Calculated properties

Calculations on scheelite-type holmium chromate with DFT-HSE06 (remark: 4f levels left out) yield a computed least direct gap of 2.63 eV. With DFT-r2SCAN, we obtain for Sc6BiO12 [R-3, #148] a formation energy of -3.15 eV per atom. With DFT-r2SCAN, we obtain for RuCuSrO6 [C2, #5] an elastic constant (C11) of 163 GPa, an elastic constant (C12) of 74.8 GPa, an elastic constant (C13) of 60.8 GPa, an elastic constant (C22) of 171 GPa, an elastic constant (C23) of 52.3 GPa and an elastic constant (C33) of 98.8 GPa. Calculations on MnCu2BaBr8 [C2/m, #12] with DFT-HSE06 yield a sizes of the largest moments within atomic spheres (Mn) of 4.45 μB and a sizes of the largest moments within atomic spheres (Cu) of 0.58 μB. With DFT-r2SCAN, we obtain for BiAu4Sb3 [Pm-3m, #221] a mean Bader charge (Au) of -0.57 e, a mean Bader charge (Bi) of 0.67 e and a mean Bader charge (Sb) of 0.53 e. Calculations on Pt2Pd6Mo [C2/m, #12] with DFT-r2SCAN yield an interband ε2 (0.5 eV) of 133, an interband ε2 (0.75 eV) of 97, an interband ε2 (1 eV) of 80, an interband ε2 (1.25 eV) of 68, an interband ε2 (1.5 eV) of 60 and an interband ε2 (2 eV) of 37. With DFT-r2SCAN, we obtain for Zr3BBi [Cmcm, #63] a mean Bader basin volume (Zr) of 16.9 Å³, a mean Bader basin volume (B) of 18.1 Å³ and a mean Bader basin volume (Bi) of 32.6 Å³. Calculations on Ga7AgLa2 [P4mm, #99] with DFT-r2SCAN yield an interband ε2 (0.5 eV) of 74, an interband ε2 (0.75 eV) of 60, an interband ε2 (1 eV) of 54, an interband ε2 (1.25 eV) of 38, an interband ε2 (1.5 eV) of 33 and an interband ε2 (2 eV) of 26.